compound, symmetry, system, theory, remark, result
LiCaN, Pnma, temperature: 300 K, r²SCAN, -, lattice thermal conductivity 9.0 W/(m K); isotopically pure lattice thermal conductivity 9.2 W/(m K); lattice thermal conductivity in 100 nm grains 6.6 W/(m K); lattice thermal diffusivity 3.9 mm²/s; isochoric heat capacity 2.32 MJ/(m³ K); heat capacity weighted anharmonic linewidth percent of frequency 2.0
Ba2PdZrO6, Fm-3m, temperature: 600 K, r²SCAN, -, lattice thermal conductivity 4.3 W/(m K); isotopically pure lattice thermal conductivity 4.3 W/(m K); lattice thermal conductivity in 100 nm grains 3.3 W/(m K); lattice thermal diffusivity 1.5 mm²/s; isochoric heat capacity 2.84 MJ/(m³ K); heat capacity weighted anharmonic linewidth percent of frequency 3.8
ZnCoSi2O6, C2/c, at 300 K, r2SCAN+U, -, lattice thermal conductivity (a) 4.4 W/(m K); lattice thermal conductivity (b) 4.7 W/(m K); lattice thermal conductivity (c) 7.8 W/(m K)
Sr5Sb3F, I4/mcm, temperature: 600 K, r2SCAN+rVV10, -, lattice thermal conductivity 0.54 W/(m K); isotopically pure lattice thermal conductivity 0.54 W/(m K); lattice thermal conductivity in 100 nm grains 0.50 W/(m K); lattice thermal diffusivity 0.42 mm²/s; isochoric heat capacity 1.27 MJ/(m³ K); heat capacity weighted anharmonic linewidth percent of frequency 6.9
olivine-type NaTbGeO4, -, temperature: 600 K, r²SCAN, -, lattice thermal conductivity (a) 1.9 W/(m K); lattice thermal conductivity (b) 2.7 W/(m K); lattice thermal conductivity (c) 2.1 W/(m K)
SrBi2Se4, R-3m, temperature: 300 K, r2SCAN+rVV10, -, lattice thermal conductivity (a) 2.9 W/(m K); lattice thermal conductivity (b) 2.9 W/(m K); lattice thermal conductivity (c) 0.85 W/(m K)
La5O2NS4, C2/m, temperature: 300 K, r²SCAN, -, lattice thermal conductivity 3.0 W/(m K); isotopically pure lattice thermal conductivity 3.0 W/(m K); lattice thermal conductivity in 100 nm grains 2.1 W/(m K); lattice thermal diffusivity 1.8 mm²/s; isochoric heat capacity 1.68 MJ/(m³ K); heat capacity weighted anharmonic linewidth percent of frequency 2.2
SrNiP2O7, P2_1/c, temperature: 600 K, r2SCAN+U, -, lattice thermal conductivity (a) 1.5 W/(m K); lattice thermal conductivity (b) 1.7 W/(m K); lattice thermal conductivity (c) 1.5 W/(m K)
CoFeS2, Aem2, temperature: 300 K, r2SCAN+rVV10, -, lattice thermal conductivity 8.8 W/(m K); isotopically pure lattice thermal conductivity 8.8 W/(m K); lattice thermal conductivity in 100 nm grains 5.4 W/(m K); lattice thermal diffusivity 4.2 mm²/s; isochoric heat capacity 2.09 MJ/(m³ K); heat capacity weighted anharmonic linewidth percent of frequency 1.7
quartz-type BAsO4, P3121, at 300 K, r²SCAN, -, lattice thermal conductivity (a) 8.7 W/(m K); lattice thermal conductivity (b) 8.7 W/(m K); lattice thermal conductivity (c) 17 W/(m K)
Zn2FeCr3O8, R-3m, temperature: 300 K, r2SCAN+U, -, lattice thermal conductivity (a) 34 W/(m K); lattice thermal conductivity (b) 34 W/(m K); lattice thermal conductivity (c) 33 W/(m K)
Ba2MgP2, Ibam, temperature: 600 K, r2SCAN+rVV10, -, lattice thermal conductivity (a) 0.96 W/(m K); lattice thermal conductivity (b) 0.88 W/(m K); lattice thermal conductivity (c) 1.5 W/(m K)
Sr2PdIrO6, C2/m, temperature: 300 K, r²SCAN, -, lattice thermal conductivity 6.5 W/(m K); isotopically pure lattice thermal conductivity 6.5 W/(m K); lattice thermal conductivity in 100 nm grains 4.1 W/(m K); lattice thermal diffusivity 2.6 mm²/s; isochoric heat capacity 2.45 MJ/(m³ K); heat capacity weighted anharmonic linewidth percent of frequency 2.2
pseudobrookite ferric titanate, -, temperature: 300 K, r2SCAN+U, -, lattice thermal conductivity 9.4 W/(m K); isotopically pure lattice thermal conductivity 9.5 W/(m K); lattice thermal conductivity in 100 nm grains 5.4 W/(m K); lattice thermal diffusivity 3.4 mm²/s; isochoric heat capacity 2.74 MJ/(m³ K); heat capacity weighted anharmonic linewidth percent of frequency 3.1
platinum digermanide, Pnnm, temperature: 600 K, r²SCAN, "metallic, and in good metals electrons carry most of the heat; by r2SCAN, their part is 27 W/(m K) at 300 K; the lattice part leaves out scattering by electrons, so may be too high", lattice thermal conductivity (a) 3.7 W/(m K); lattice thermal conductivity (b) 4.3 W/(m K); lattice thermal conductivity (c) 1.9 W/(m K)
Li4TaNb3O12, R3, temperature: 600 K, r²SCAN, -, lattice thermal conductivity 2.2 W/(m K); isotopically pure lattice thermal conductivity 2.2 W/(m K); lattice thermal conductivity in 100 nm grains 2.1 W/(m K); lattice thermal diffusivity 0.61 mm²/s; isochoric heat capacity 3.62 MJ/(m³ K); heat capacity weighted anharmonic linewidth percent of frequency 7.7
KPrSiSe4, P21, at 600 K, r2SCAN+rVV10, -, lattice thermal conductivity (a) 0.52 W/(m K); lattice thermal conductivity (b) 0.49 W/(m K); lattice thermal conductivity (c) 0.31 W/(m K)
Cd2Ge2AsP3, C2, temperature: 600 K, r²SCAN, -, lattice thermal conductivity 4.7 W/(m K); isotopically pure lattice thermal conductivity 4.7 W/(m K); lattice thermal conductivity in 100 nm grains 2.2 W/(m K); lattice thermal diffusivity 2.7 mm²/s; isochoric heat capacity 1.75 MJ/(m³ K); heat capacity weighted anharmonic linewidth percent of frequency 2.0
Ge2SiSe4, P21/c, at 300 K, r2SCAN+rVV10, -, lattice thermal conductivity (a) 0.82 W/(m K); lattice thermal conductivity (b) 0.63 W/(m K); lattice thermal conductivity (c) 0.77 W/(m K)
TlAcI, R-3m, at 300 K, r2SCAN+rVV10, -, lattice thermal conductivity 2.0 W/(m K); isotopically pure lattice thermal conductivity 2.0 W/(m K); lattice thermal conductivity in 100 nm grains 1.4 W/(m K); lattice thermal diffusivity 1.9 mm²/s; isochoric heat capacity 1.03 MJ/(m³ K); heat capacity weighted anharmonic linewidth percent of frequency 1.1
MnCrSb2O8, Cmmm, temperature: 600 K, r2SCAN+U, -, lattice thermal conductivity (a) 12 W/(m K); lattice thermal conductivity (b) 7.7 W/(m K); lattice thermal conductivity (c) 17 W/(m K)
Ag2BeSnSe4, I-42m, temperature: 300 K, r2SCAN+rVV10, -, lattice thermal conductivity (a) 1.0 W/(m K); lattice thermal conductivity (b) 1.0 W/(m K); lattice thermal conductivity (c) 0.66 W/(m K)
LuCuO2, P63/mmc, at 300 K, r²SCAN, -, lattice thermal conductivity 21 W/(m K); isotopically pure lattice thermal conductivity 21 W/(m K); lattice thermal conductivity in 100 nm grains 8.9 W/(m K); lattice thermal diffusivity 9.1 mm²/s; isochoric heat capacity 2.33 MJ/(m³ K); heat capacity weighted anharmonic linewidth percent of frequency 1.5
Rb2NaPaTe4, P2/m, temperature: 300 K, r2SCAN+rVV10, -, lattice thermal conductivity (a) 0.84 W/(m K); lattice thermal conductivity (b) 1.4 W/(m K); lattice thermal conductivity (c) 1.3 W/(m K)